Calculated properties

formula; system; method; remark; result
bromellite (beryllium oxide); Si atom occupying a Be lattice site; DD-RSH-CAM; the host's gap may be too wide; "charge-state transition level (2+/0) referenced to the VBM 7.94 eV; charge-state transition level (2+/0) under the CBM 3.73 eV; charge-state transition level (0/2-) referenced to the VBM 9.23 eV; charge-state transition level (0/2-) under the CBM 2.45 eV"
interstitial O2 molecule in InGaZnO4 (amorphous, low density, 4.75 g/cm³); at a site beside a void where it rests at charge 0 as a triplet O2 molecule, with O bonded to no metal, and O bonded to Zn at 2.49 Å, Fermi level at the conduction band minimum, against O2 gas; HSE06 (relaxed in HSE06); "a learned potential made the glass; not checked against measurements, and a related check on crystals missed; without dispersion; one site in one model"; "ΔE_f (charge -1) -0.64 eV; ΔE_f (charge -2) -0.44 eV"
the reactant complex of the gas-phase insertion RuOF4 + SiH2 → RuO(SiH2F)F3; singlet; PW6B95-D3(BJ)//ωB97X-D3(BJ); "not checked against measurements; spin-contaminated"; enthalpy relative to the separated reactants at 298 K -298.1 kJ mol⁻¹
vacuum-separated ZrO2 (001) slab containing 6 cation planes and constructed from the non-centrosymmetric orthorhombic structure (space group Pca2_1); polar axis c, 1×2 cell, with 2 × (OH⁻ added on the positive face and H⁺ added on the negative face), doped with 1 Ti for Zr per 53 Å² cell, dopants in the outermost cation layer at the polarization's negative face; r²SCAN+rVV10; not checked against measurements; "mean CN_eff(Ti) 4.5; average bond length d_avg at the Ti site 1.893 Å; mean Ti Bader charge 2.27 e; average bond vector change in regions remote from the dopants 0.00 Å"
gaseous SnO(OH); name: hydroxooxotin; binary-encounter-Bethe (BEB) theory on Hartree-Fock orbitals with an ωB97M-V threshold; not checked against measurements; "Maxwellian-averaged ionization rate coefficient at an electron temperature of 2 eV 1.4e-16 m³/s; Maxwellian-averaged ionization rate coefficient at an electron temperature of 3 eV 1.2e-15 m³/s; Maxwellian-averaged ionization rate coefficient at an electron temperature of 5 eV 8.2e-15 m³/s; Maxwellian-averaged ionization rate coefficient at an electron temperature of 10 eV 4.4e-14 m³/s"
ethylenediamine-assisted hydrolysis of the Si–N bond in the silicon nitride cluster model Si(NH2)2(OH)-NHSiH3 in aqueous solution; 3 further explicit waters, etchant at 1 mol/L, associative path; LC-ωPBE-D3(BJ)/SMD//B3LYP-D4; this method missed its lab check; "Gibbs free energy of the third intermediate (adduct) relative to the separated reactants at 25 °C 10.4 kJ mol⁻¹; TS4 Gibbs energy ΔG referenced to the separate reactants at 25 °C (Si–N bond rupture) 27.9 kJ mol⁻¹; Gibbs free energy of the product complex relative to the separated reactants at 25 °C -13.3 kJ mol⁻¹"
amorphous In-Ga-Zn-O (In:Ga:Zn = 1:2:1); "O atom (neighbours Ga at 1.85 Å (which has 4 O), Zn at 1.93 Å (4 O), Zn at 1.98 Å (5 O); 2.59 Å from the defect) at interstitial H (charge 0; as H on metal; nearest metals Zn at 1.7 Å, Ga at 2.3 Å, Ga at 2.6 Å, Ga at 2.9 Å and Ga at 3.0 Å)"; LAK on r²SCAN geometries; "a learned potential made the glass; this form is never the stable one in HSE06"; "¹⁷O isotropic hyperfine coupling constant -20.8 MHz; ¹⁷O hyperfine tensor eigenvalue closest to zero -6.0 MHz; ¹⁷O hyperfine coupling A_yy (intermediate-magnitude principal value) -6.3 MHz; ¹⁷O hyperfine principal value (largest in magnitude) -50.3 MHz"
amorphous SiO2 with 4.1 OH per 100 Å² of surface; "reaction O-H* + Ru(acac)2(CO)2 → O-Ru(acac)(CO)2* + Hacac (Ru(acac)2(CO)2 = bis(acetylacetonato)dicarbonylruthenium) at a full inhibitor layer of (dimethylamino)trimethylsilane (bound by SiMe3(NMe2) + H* → SiC3H9* + C2H7N; 2.8 per nm²), 1.45 nm² cell, gas at 10 Pa"; transition-state theory on HSE06-D3(BJ)//r²SCAN+rVV10; "not checked against measurements; from a constrained structure, not a true saddle; one patch of a glass that a learned potential made; the slab has a lower form; with estimated vibrations"; log10(k/s⁻¹) from the adsorbed state at 250 °C -29.8
theta-alumina; Al vacancy, in its lowest form at each charge; r2SCAN meta-GGA; not checked against measurements; "relaxation volume ΔV_rel of the -1 charge state, Fermi energy at the valence band edge -2.9 Å^3; relaxation volume for q = -1, E_F at the CBM -10.1 Å^3"
splitting of adsorbed CH3CHC into adsorbed CH2CHC and one hydrogen adatom on the nitrogen-terminated (10-11) plane of epsilon-phase TaN; -; harmonic transition-state theory on RPBE//rev-vdW-DF2; -; "log10 of the forward rate constant in s⁻¹ at 200 °C 3.7; log10 of the forward rate constant in s⁻¹ at 300 °C 5.1; log10 of the forward rate constant in s⁻¹ at 400 °C 6.2; log10(k_rev/s⁻¹) at 300 °C, per site at unit coverages 2.4"
otherwise H-covered InN(0001); "reaction In(CH3)3(g) + NH2* → NH(In(CH3)2)* + CH4(g) (exchange with a surface group; the two bonds swap partners) at a surface In atom, H on three top atoms in four, a neighbouring In bears H, 1.30 nm² cell"; transition-state theory on RPBE//r²SCAN+rVV10; "not checked against measurements; a lower path may exist; the surface rearranged as it relaxed"; "log₁₀ of the rate of crossing the barrier from the gas, per free site, in s⁻¹, at p = 1 Torr and T = 400 °C -11.1; log₁₀ of the rate of crossing the barrier from the gas, per free site, in s⁻¹, at p = 1 Torr and T = 550 °C -9.1; log₁₀ of the rate of crossing the barrier from the gas, per free site, in s⁻¹, at p = 1 Torr and T = 700 °C -7.6"
AlN(0001) with 0.75 ML NH2 + 0.25 ML NH3 on the surface Al atoms; reaction N-H* + Ru(EtCp)2 → N-Ru(EtCp)* + EtCpH (Ru(EtCp)2 = bis(ethylcyclopentadienyl)ruthenium), 1.00 nm² cell, gas at 10 Pa; transition-state theory on r²SCAN+rVV10; "this method missed its lab check on sticking probabilities; a lower path may exist; the polar slab has an unscreened field"; "log10(k_−1/s⁻¹) for the reverse step at 250 °C 12.4; log10 of the reactive uptake coefficient at 250 °C -30.5"
polar orthorhombic (Pca21) HfO2; (011) film at +3% biaxial strain, uniform polarization reversal through the tetragonal structure; r2SCAN meta-GGA; "not checked against measurements; the tetragonal structure is distorted"; "switching barrier E_b 55.5 meV per formula unit; P_s = ΔP/2 along the c axis 40.3 μC/cm2"
post-reactive complex in the gas-phase abstraction reaction of RuF5 with SiH3 to give RuF4 and SiH3F; quintet; PW6B95-D3(BJ)//ωB97X-D3(BJ); not checked against measurements; enthalpy relative to the separated reactants at 298 K -414.6 kJ mol⁻¹
gas-phase dissociation IMe → C4H5N2 (SMILES C[N+]1=[C-][N]C=C1) + CH3; parent molecule: 1,3-dimethylimidazol-2-ylidene; CCSD(T)//ωB97X-D3(BJ); not checked against measurements; 0 K bond dissociation energy 3.24 eV
gas-phase reaction V(NtBu)Et3 → V(NtBu)HEt2 + C2H4; -; ωB97M(2)//PBE0-D3(BJ); not checked against measurements; enthalpy change of the reaction at 298 K 113.3 kJ mol⁻¹